Calculated properties

compound  space group  functional  enthalpy of mixing ΔH$_{mix}$ with respect to pure Fd$\bar{3}$m germanium and Fd$\bar{3}$m tin [meV per atom]
Sn3Ge  P-4m2  MACE-MPA-0 (machine-learned potential)  40.49